amorphous InGaZnO4 with a low mass density of 4.75 g cm⁻³, In atom (neighbours O at 2.07, 2.08, 2.10, 2.17 and 2.24 Å; nearest metal Ga at 2.92 Å; 2.35 Å from the defect) at an O vacancy (charge +1; the missing O was bonded to 3 In; nearest metals In at 2.0 Å, In at 2.2 Å, In at 2.3 Å, Ga at 3.3 Å and Ga at 3.7 Å) by r²SCAN (remark: a learned potential made the glass; this form is never the stable one in HSE06) → s contribution to the local spin moment in the PAW sphere 0.009 electrons, p-projected spin density integrated over the atomic PAW sphere 0.003 electrons, d spin density integrated over the atom's PAW sphere 0.003 electrons
layer of NH2 adsorbed on the silicon-terminated (021) face of ZrSi2 (indexed with c < a < b), surface cell area 0.92 nm² by rev-vdW-DF2 (remark: the surface itself rearranges) → work function for an areal density of 8.7 adsorbates per nm² 2.49 eV, Δq_Bader per adsorbate (mean, negative for electron gain) at 8.7 nm⁻² -0.77 e, work function for an areal density of 10.9 adsorbates per nm² 2.59 eV, Δq_Bader per adsorbate (mean, negative for electron gain) at 10.9 nm⁻² -0.77 e, work function for an areal density of 13.1 adsorbates per nm² 2.33 eV, Δq_Bader per adsorbate (mean, negative for electron gain) at 13.1 nm⁻² -0.78 e
amorphous Si3N4 with 4.3 NH2 and 4.3 NH per nm², reaction Mo(CO)6 → Mo(CO)5* + CO at a full inhibitor layer of butyltrihydroxysilane (bound by Si(nBu)(OH)3 + NH2* → SiC4H11O3* + NH3; 3.4 per nm²), less one molecule per cell,, 1.16 nm² cell by ωB97M-V//r²SCAN+rVV10 (remark: not checked against measurements; its edge-sharing tetrahedra may be unusually reactive; one patch of a glass that a learned potential made; the reference layer relaxed to a lower form; the slab has a lower form) → reaction energy from the separated reactants to the adsorbed products 0.54 eV, reaction energy between isolated reactants and isolated products 0.44 eV
the reaction CCHCH(O)CHCHC* + O* → CCHCHC(O)CHC* + OH* on Ru(10-15) by rev-vdW-DF2 (remark: not checked against measurements) → reaction energy at infinite separation of the adsorbed species -0.31 eV
interstitial hydrogen in amorphous gallium zinc oxide (Ga:Zn = 5:1), 174-atom cell, configuration 3, Fermi energy at the conduction band edge, ½H2 reference by HSE (remark: a learned potential made the glass; not checked against measurements) → lowest defect formation energy over all sites, charge state +1 -0.38 eV, lowest formation energy over sites at charge -1, considering only hydride configurations at -1 0.10 eV
(bis(trimethylsilyl)amido)diethylindium adsorbed on bare Cu(111), coverage 0.67 per nm², intact by vdW-DF2 → d_min(N_ads-Cu_surf) 2.13 angstrom
monoclinic hafnium(IV) oxide, pair made of a carbon-on-oxygen substitution and a sulfur-on-oxygen substitution, charge +2, at a 3-fold site of O, C1 symmetry, atom: the defect's C, with 1 O, 1 S and 2 Hf as neighbours by HSE06 at r²SCAN's lattice (remark: the structure may be metastable in r2SCAN) → ωE (stiffest axis, all other atoms clamped) 775 cm⁻¹
Hg19Cs5 (No. 87), r²SCAN geometry by r²SCAN + spin-orbit coupling → G/A (ballistic) across (001) 0.103 ×10¹⁵ S/m², G/A (ballistic) across (100) 0.172 ×10¹⁵ S/m², G/A (ballistic) across (110) 0.170 ×10¹⁵ S/m², G/A (ballistic) across (101) 0.146 ×10¹⁵ S/m², G/A (ballistic) across (111) 0.155 ×10¹⁵ S/m²
the gas-phase reaction In(acnac) → In + acnac, acnac: 4-methylamino-3-penten-2-onato by a collision-limit estimate on ωB97M(2)//PBE0-D3(BJ) (remark: not checked against measurements; spin-orbit coupling is treated only roughly) → upper limit of log10 k∞ (k∞ in s⁻¹) at 200 °C -21.8, upper limit of log10 k∞ (k∞ in s⁻¹) at 300 °C -15.0, upper limit of log10 k∞ (k∞ in s⁻¹) at 400 °C -10.3
α-aluminum(III) oxide (No. 167), pair made of a germanium-on-aluminum substitution and a vacancy on the oxygen sublattice, charge -1, atom: O with 3 Al at 1.78 to 1.89 Å and 1 Ge at 2.14 Å, 2.1 Å from the defect by r²SCAN ΔSCF (remark: such values missed their lab check) → O 1s BE shift vs. pristine crystal -1.53 eV, O 1s BE shift due to initial-state effects, relative to the perfect lattice -1.05 eV, screening contribution to the O 1s binding-energy shift with respect to the pristine crystal -0.48 eV
CH3CH* → CH3* + CH* step on the Si-terminated PtSi(011) surface, indexed with b < a < c by rev-vdW-DF2 (remark: not checked against measurements; the surface itself rearranges) → reaction energy at infinite separation of the adsorbed species -0.01 eV
solid Ga(NH3)Cl3, molecular crystal, space group Pbca, 8 formula units per primitive cell, hypothetical packing copied from the Al analogue by rev-vdW-DF2 (remark: this method missed its lab check on differences between like compounds; probably too high, as the crystal has no thermal expansion or disorder; a free molecule has an imaginary mode) → ΔS_sub(298 K, 1 bar) 189 J/(mol K)